First-principles data

noncrystalline SiO2 surface with 4.1 OH per 100 Å², etch step (*O)2Si(OH)2 + H2O(g) + H2O(g) → (*O)Si(OH)3 + *OH + H2O(g) (H2O breaking the Si-O back bond, with a second H2O as the proton's relay; once the site has reacted with 1 H2O), scission of the 1.63 Å bond at the Si with starting Si-O bonds of 1.61, 1.63, 1.63 and 1.63 Å, in-plane cell area 1.45 nm² by HSE06-D3(BJ)//r2SCAN+rVV10 (remark: r2SCAN+rVV10 missed its lab check on barriers; a barrierless path may exist; one patch of a glass that a learned potential made; one site of one small amorphous model; the surface is metastable, as it has a lower form) -> activation barrier (from the adsorbed state) 1.51 eV, transition-state energy (relative to the separated reactants) 0.14 eV, reverse barrier (from the adsorbed products) 0.86 eV
Si(100)-(2×1):Cl with one Cl per dimer atom, etch step (*Si)2(*SiCl)SnCl + Cl2(g) → (*Si)(*SiCl)SnCl2 + *SiCl (Cl2 breaking the Sn-Si back bond; Sn in place of the reacting Si atom), A_cell = 1.18 nm² by HSE06-D3(BJ)//r2SCAN+rVV10 with a ωB97M-V cluster correction (remark: r2SCAN+rVV10 missed its lab check on barriers; a higher saddle may lie on the way; a lower path may exist) -> activation barrier (from the adsorbed state) 1.01 eV, transition-state energy (relative to the separated reactants) 0.84 eV, reverse barrier 2.38 eV, overall barrier (largest rise from any state to a later one) 1.01 eV